crystal; space group; system; method; remark; result
β-Si3N4(0001) with 6.0 NH2 and 6.0 NH per nm²; -; etch step (*N)2(*NH)Si(NH2) + HBr(g) → (*N)2(*NH)SiBr + NH3(g) (HBr replacing NH2), 1.50 nm² cell; r²SCAN+rVV10; not checked against measurements; "reaction energy at infinite separation of both reactants and products -0.42 eV; reaction energy to the adsorbed products, referenced to the separated reactants, excluding desorption -0.70 eV; E_des of the gaseous product 0.28 eV"
Al,Ta-codoped polar orthorhombic HfO2 (Pca2₁) with 12.5% Al and 12.5% Ta on the cation sites; -; σ = 0, Hf24Al4Ta4O64 SQS (one configuration), lowest path found for P reversal of 32 f.u., no constraint on the path; HSE06 on r²SCAN+rVV10 geometries; -; calculated bandgap (at the transition state) 5.57 eV
hexagonal titanium diboride (TiB2); No. 191; migration of the molybdenum interstitial; optB86b-vdW on r²SCAN geometries; not checked against measurements; "migration barrier within the (001) plane 1.00 eV; 3D migration barrier 1.96 eV; E_int − E_min, with E_int for the true interstitial and E_min for the lowest-energy form, on a host site 0.26 eV; interstitial migration energy Em along a path that never takes a substitutional site 0.74 eV"
CrB-type ZrAl; Cmcm; r2SCAN structure, axes a < c < b; LAK + Boltzmann transport with a constant mean free path; "the same calculation in r2SCAN missed its lab check; so anisotropic that a polycrystal's value can lie far from the mean"; "low-field Hall coefficient R0 for H ∥ a at T = 295 K 12.0 ×10⁻¹⁰ m³/C; ordinary Hall coefficient for B ∥ b and ωcτ ≪ 1 at 295 K (RH < 0 for electrons) 1.25 ×10⁻¹⁰ m³/C; ordinary weak-field Hall coefficient at 295 K with the field along the c axis (negative for electron-like carriers) 1.32 ×10⁻¹⁰ m³/C; orientationally averaged weak-field ordinary Hall coefficient at 295 K 4.84 ×10⁻¹⁰ m³/C"
wurtzite GaN; P63mc; interstitial N, charge +1, spin 1, about Cs symmetry, nucleus: N with 4 Ga at 1.90 to 1.96 Å, 2.85 Å from the atom with the most spin, mean of 2 alike; hybrid DFT (HSE06); -; "a_iso(¹⁴N) 3.33 MHz; ¹⁴N dipolar HFCC A_dip (A∥ = A_iso + 2A_dip) 0.84 MHz; Voronoi spin population of the atom 0.029 electrons; integrated s spin density inside the atomic PAW sphere 0.003 electrons; integrated p spin density inside the atomic PAW sphere 0.019 electrons"
zincblende GeSi; No. 216; Cr_{Ge} defect; hybrid DFT (HSE06); -; "minimum Cr–Si interatomic distance in charge state 0 2.43 angstrom; Cr dopant offset from the lattice site at q = 0 0.14 angstrom; minimum Cr–Si interatomic distance in charge state -1 2.39 angstrom; Cr dopant offset from the lattice site at q = -1 0.09 angstrom"
a-HfO2/a-In3GaZn2O8 interface with a nearby oxygen vacancy; -; a-HfO2 side, 2.0 Å from interface 1, local coordination 2 Hf + 1 Zn; DFT (r2SCAN); "one site in one model; one charge is only metastable; not converged with the cell's size; a lower structure may be missing; the same calculation in HSE06 missed its lab check"; thermodynamic transition level ε(+2/0) relative to the valence band maximum of amorphous In3GaZn2O8 1.82 eV
slab model of the monoclinic Hf0.5Zr0.5O2 (001) surface (P21/c, free-standing, 6 cation layers); -; Hf planes alternating with Zr planes, HF coverage: 1 per 27 Å² cell on each face; r²SCAN+rVV10; "not checked against measurements; sensitive to the arrangement of H; the k-mesh can miss a band edge"; "depth of the bulk conduction band minimum below the higher of the two surface vacuum levels 3.56 eV; electron affinity from the bulk CBM at the surface with the lower vacuum level 3.45 eV"